Calculated properties

chalcopyrite CdSnAs2 (space group I-42d), S substituting for As, 1 in 20 by DFT (r2SCAN) => cell length a 6.143 Å, lattice parameter c 12.06 Å, mean dopant-site bond length (CN = 4) 2.664 Å, relative change in mean atomic volume 0.128 %